First-principles data

an O vacancy with added N near the interface of amorphous ZrO2 on amorphous Al2O3, 0.1 Å into the amorphous Al2O3 from interface 1 by TASK (remark: one site in one model; includes a wider rearrangement of the stack; the same calculation in HSE06 missed its lab check) -> thermodynamic charge-state transition energy (+1/-1) measured from the valence band top of amorphous ZrO2 1.45 eV